{"formula": "Pt-Au compound PtAu", "sg": "P4/mmm", "xc": "RPBE", "isotropically averaged Drude plasma energy [eV]": 6.526, "intraband plasma frequency ω_p (E ∥ ab) [eV]": 6.774, "c-axis Drude plasma frequency [eV]": 6.002, "direction-averaged ρλ [10⁻¹⁶ Ω m²]": 8.354, "basal-plane ρλ [10⁻¹⁶ Ω m²]": 7.533, "ρλ figure of merit for c-axis transport [10⁻¹⁶ Ω m²]": 10.69}
{"formula": "L10 PdAu", "sg": "P4/mmm", "xc": "PW91", "isotropically averaged Drude plasma energy [eV]": 6.234, "intraband plasma frequency ω_p (E ∥ ab) [eV]": 6.409, "c-axis Drude plasma frequency [eV]": 5.866, "direction-averaged ρλ [10⁻¹⁶ Ω m²]": 9.752, "basal-plane ρλ [10⁻¹⁶ Ω m²]": 8.738, "ρλ figure of merit for c-axis transport [10⁻¹⁶ Ω m²]": 12.70}